Simulation summary

AlVO4 (C2/m), (001) surface; r2SCAN+rVV10; semi-local DFT ionization potential (IP) 7.56 eV; semilocal EA 4.86 eV
BiZn3O3F5 (P21/m, no. 11), (20-1) facet; r2SCAN+rVV10; semi-local DFT ionization potential (IP) 8.10 eV; semilocal EA 7.32 eV
CdZn3(SeH)Se3Cl (P21/m, no. 11), (001) facet; r2SCAN+rVV10 (remark: about 1.1 eV less on a face of like energy); semi-local DFT ionization potential (IP) 6.81 eV; semilocal EA 4.81 eV
LaBO3 (Pnma), (101) surface; r2SCAN+rVV10; semi-local DFT ionization potential (IP) 5.95 eV; semilocal EA 0.63 eV
Cs3Pb4CuF12 (Immm), (112) surface; r²SCAN (remark: a learned potential puts a cut that couldn't be used 0.11 J/m² lower); semi-local DFT ionization potential (IP) 4.36 eV; semilocal EA 1.56 eV
BiAlO3 (R-3, no. 148), (0001) facet; r2SCAN+rVV10; semi-local DFT ionization potential (IP) 4.65 eV; semilocal EA 1.39 eV
LiCa2Mg12Ni4AlO20 (C2/m, no. 12), (001) facet, against: Si; r2SCAN+U+rVV10; semi-local DFT ionization potential (IP) 4.39 eV; semilocal EA 0.57 eV
La3Sc2AsS6 (Cmc21, no. 36), (100) facet; r2SCAN+rVV10; semi-local DFT ionization potential (IP) 3.64 eV; semilocal EA 2.68 eV
GaTi4Ge2SbO16 (Pmma, no. 51), (001) facet; r2SCAN+rVV10; semi-local DFT ionization potential (IP) 7.88 eV; semilocal EA 7.50 eV
GaCl3 (C2/m, no. 12), (20-1) facet, against: GaAs; r2SCAN+rVV10 (remark: about 0.4 eV less on a face of like energy); semi-local DFT ionization potential (IP) 8.34 eV; semilocal EA 3.81 eV
Rb3Al2AsSe3 (Pnma, no. 62), (101) facet; r2SCAN+rVV10; semi-local DFT ionization potential (IP) 3.11 eV; semilocal EA 0.91 eV
wolframite-type ScTaO4 (P2/c), (010) surface; r²SCAN; semi-local DFT ionization potential (IP) 7.43 eV; semilocal EA 2.77 eV
CsBa3O(N3)2F3 (C2/m, no. 12), (001) facet, atoms: as cut; r2SCAN+rVV10; semi-local DFT ionization potential (IP) 6.22 eV; semilocal EA 3.16 eV
La2SiF2 (P-3m1, no. 164), (0001) facet, atoms: as cut; r2SCAN+rVV10; semi-local DFT ionization potential (IP) 2.99 eV; semilocal EA 2.71 eV
GaOF (Pmmn), (001) surface; r2SCAN+rVV10; semi-local DFT ionization potential (IP) 8.52 eV; semilocal EA 4.62 eV
Rb2WS4 (P21/m, no. 11), (10-1) facet, against: water; r2SCAN+rVV10; semi-local DFT ionization potential (IP) 4.85 eV; semilocal EA 2.53 eV
NaPtAsS2 (P21), (001) surface, against: InP; r2SCAN+rVV10; semi-local DFT ionization potential (IP) 4.56 eV; semilocal EA 2.72 eV
PbThO4 (P21/c, no. 14), (21-1) facet; r2SCAN+rVV10; semi-local DFT ionization potential (IP) 7.08 eV; semilocal EA 5.44 eV
TlNdSe2 (R-3m), (0001) surface; r2SCAN+rVV10 (remark: 4f levels left out); semi-local DFT ionization potential (IP) 3.90 eV; semilocal EA 2.74 eV
Cs6Li5AlAs2Te2Se2 (Pccm, no. 49), (010) facet; r2SCAN+rVV10; semi-local DFT ionization potential (IP) 1.73 eV; semilocal EA -0.16 eV
PbSn9O20 (P2/m), (301) surface, against: water; r2SCAN+rVV10; semi-local DFT ionization potential (IP) 8.12 eV; semilocal EA 6.73 eV
TiSi7C8 (F-43m, no. 216), (110) facet; r2SCAN+rVV10 (remark: from the mean of two faces 0.9 eV apart); semi-local DFT ionization potential (IP) 6.06 eV; semilocal EA 3.87 eV
Nb3VO6(SO4)4 (P1, no. 1), (001) facet; r2SCAN+rVV10; semi-local DFT ionization potential (IP) 9.60 eV; semilocal EA 7.82 eV
chalcopyrite CdSiAs2 (I-42d, no. 122), (110) facet, against: TiO2; r2SCAN+rVV10; semi-local DFT ionization potential (IP) 5.15 eV; semilocal EA 4.00 eV; vs observed: CdSiAs2 (chalcopyrite, I-42d): electron affinity = 3.85 eV
Sc4C3 (I-43d, no. 220), (100) facet, atoms: as cut; r2SCAN+rVV10; semi-local DFT ionization potential (IP) 3.86 eV; semilocal EA 3.32 eV
LiTlZnO3 (C2221, no. 20), (130) facet; r2SCAN+rVV10 (remark: about 0.8 eV less on a face of like energy); semi-local DFT ionization potential (IP) 6.25 eV; semilocal EA 5.63 eV
PbAlSbO6 (P312, no. 149), (0001) facet; r2SCAN+rVV10; semi-local DFT ionization potential (IP) 8.47 eV; semilocal EA 6.35 eV
Y2MgGeO6 (P21/c, no. 14), (010) facet, against: GaAs; r²SCAN; semi-local DFT ionization potential (IP) 7.04 eV; semilocal EA 1.29 eV
Al2Ge2TeO10 (P42/mnm, no. 136), (101) facet; r2SCAN+rVV10 (remark: about 1.0 eV more on a face of like energy); semi-local DFT ionization potential (IP) 7.87 eV; semilocal EA 5.32 eV
CaPb2CdTe2O12 (P-3, no. 147), (0001) facet; r2SCAN+rVV10; semi-local DFT ionization potential (IP) 6.38 eV; semilocal EA 4.66 eV
HgZn2S3 (Cmc21, no. 36), (110) facet; r2SCAN+rVV10; semi-local DFT ionization potential (IP) 6.05 eV; semilocal EA 4.46 eV
Cs2Cu2TiSnO6 (P2/c), (010) surface; r2SCAN+rVV10; semi-local DFT ionization potential (IP) 2.29 eV; semilocal EA 0.83 eV